First-principles data

Task: estimate the LDA result for substitutional Sn on the In site (SnIn) in MgZr2In (space group P4/mmm) (1/8 substitution).
Answer: average DOS within approximately ±0.4 eV of the Fermi level 0.834 states/eV per atom

Experimentally, bulk Ga0.5In0.5As (alloy, F-43m) has a band gap of 0.75 eV.
Q: What does HSE give for the (010) surface of InGaAs2 (space group Pmc21) (14.4 Å film)?
A: The theoretical E_g^dir is 1.141 eV.